{"compound": "VPd2Ag", "space_group": "P4/mmm", "system": "(110) surface, 9.8 Å film", "method": "HSE06 hybrid DFT", "remark": "doubtful: it includes the strain energy of another functional's geometry", "surface energy per unit area [J/m2]": 1.39}
{"compound": "IrCo5Ni(100) slab", "space_group": "I4mm, tetragonal", "system": "t_film = 5.1 Å", "method": "DFT (PBEsol)", "remark": "doubtful: the cells may differ in a second way, such as a distortion that only some of them made, so their differences needn't come from the stated change", "surface energy per unit area [J/m2]": 2.77}
{"compound": "KBiSTe(11-20) slab", "space_group": "R3m, rhombohedral", "system": "t_film = 8.6 Å", "method": "PET-OMAD-S (machine-learned potential)", "surface energy per unit area [J/m2]": 0.30}
{"compound": "ScTiCu4Al2(110) slab", "space_group": "I41/amd, tetragonal", "system": "t_film = 4.3 Å", "method": "r2SCAN meta-GGA", "surface energy per unit area [J/m2]": 1.79}
{"compound": "Ba2LaO3(001) slab", "space_group": "Immm, orthorhombic", "system": "t_film = 11.5 Å", "method": "BEEF-vdW", "remark": "doubtful: it includes the strain energy of another functional's geometry", "surface energy per unit area [J/m2]": 0.38}
{"compound": "RbLiRuF6(11-20) slab", "space_group": "P312, trigonal", "system": "t_film = 10.6 Å", "method": "r2SCAN+rVV10", "remark": "doubtful: it includes the strain energy of another functional's geometry", "surface energy per unit area [J/m2]": 0.83}
{"compound": "NbMo4", "space_group": "I4/m", "system": "(100) surface, 7.1 Å film", "method": "DFT (PBEsol)", "surface energy per unit area [J/m2]": 3.39}
{"compound": "Sc2S2Te(010) slab", "space_group": "Immm, orthorhombic", "system": "t_film = 7.6 Å", "method": "r2SCAN meta-GGA", "surface energy per unit area [J/m2]": 0.43}
{"compound": "AlB2(11-20) slab", "space_group": "P6/mmm, hexagonal", "system": "t_film = 4.5 Å", "method": "r2SCAN+D3(BJ)", "remark": "doubtful: it includes the strain energy of another functional's geometry", "surface energy per unit area [J/m2]": 2.60}
{"compound": "Ca3NiIn3Ge2(10-10) slab", "space_group": "P-62m, hexagonal", "system": "t_film = 12.6 Å", "method": "SG4", "remark": "doubtful: it includes the strain energy of another functional's geometry", "surface energy per unit area [J/m2]": 1.01}
{"compound": "Cu2CdGeSTe3(010) slab", "space_group": "Cm, monoclinic", "system": "t_film = 8.4 Å", "method": "PET-MAD-S 1.6 (machine-learned potential)", "surface energy per unit area [J/m2]": 0.46}
{"compound": "KZnSb(11-20) slab", "space_group": "P63/mmc, hexagonal", "system": "t_film = 9.0 Å", "method": "GAM", "remark": "doubtful: it includes the strain energy of another functional's geometry", "surface energy per unit area [J/m2]": 0.31}